crystal  theory  barrier height from the adsorbed reactant to the transition state [eV]
Al(CH₃)₂* → Al(CH₃)* + CH₃* on Rh(211)  RPBE//rev-vdW-DF2  0.02